Computed values

[r2SCAN meta-GGA] orthorhombic BeGdCsTe3 (space group #63): largest site-resolved magnetic moment = 7.01 μB, μ_0M_s = 0.00 T, magnetic energy difference ΔE = E_other − E_FM (lowest-energy other order) = -3 meV per magnetic atom
[Boltzmann equation in the hybrid HSE06] monoclinic CrNbO4 (chromium niobate) (space group #12), temperature: 300: mean frequency-normalised phonon linewidth at 300 K from HSE06 Boltzmann transport = 1.06 %, HSE06 BTE fraction of phonon thermal conductivity arising from intermode tunneling at 300 K = 1.97 %
[r2SCANh] orthorhombic Lu2BaO4 (space group #62): atomic volume = 15 Å3/atom
[r2SCAN+rVV10] Sn5SbTe4 (space group I4/mmm): net spin moment = 0.0 μ_B/atom